DFT results

Task: estimate the r2SCAN result for K migration by the interstitial mechanism in CaF2 [Fm-3m] (path: the lowest for long-range travel, charge +1) (remark: it may have changed its form; not checked against measurements).
Answer: minimum hopping barrier among orientations at ε$_{biaxial}$ = +2% in the (001) plane 2.057 eV